{"compound": "Zr10AlGaSn6", "space_group": "P-31m", "method": "r2SCAN meta-GGA", "lattice constant a [Å]": 8.703, "lattice constant c [Å]": 5.896, "density [g/cm³]": 7.390, "mean distance to the nearest neighbour [Å]": 2.871}
{"compound": "monoclinic NiCa2B2O6", "space_group": "P2_1/c, no. 14", "method": "PBE+U", "lattice constant a [Å]": 5.749, "lattice constant b [Å]": 8.388, "lattice constant c [Å]": 6.017, "β of the conventional cell [°]": 117.7}